First-principles data

crystal	symmetry	system	functional	remark	result
Co2Zr	Fd-3m, cubic	fixed ZrW2 cell	DFT (PBEsol)	-	density of states N(E) averaged over approximately E_F ± 0.2 eV 1.765 states/eV per atom; electron spin polarization in an energy window around E_F -52.98 %; highest spin magnetic moment among all atomic sites 1.400 μ_B
CdSiSe2	P-6m2	-3% uniaxial strain along [0001], other dimensions held	DFT (LDA)	doubtful	density of states N(E) averaged over approximately E_F ± 0.2 eV 0.329 states/eV per atom
Al2CuAg	P4mm, tetragonal	-	DFT (PBEsol)	-	density of states N(E) averaged over approximately E_F ± 0.2 eV 0.370 states/eV per atom
CsCl-type MgAu	-	ε = +3.6% along [001], all other strain components zero	DFT (PBEsol)	-	density of states N(E) averaged over approximately E_F ± 0.2 eV 0.294 states/eV per atom; ⟨v_F⟩ 13.25 10⁵ m/s